monoclinic AlInB6N6P2 (C2, #5) was studied in vdW-DF-cx, where its computed energy gap equals 1.9 eV.
Experiment gives SnO2 (P42/mnm) a formation enthalpy of -577.6 kJ/mol (298 K). orthorhombic tin dioxide (Pnma, #62) was studied in PBEsol, where its E_f equals -1.6 eV atom⁻¹.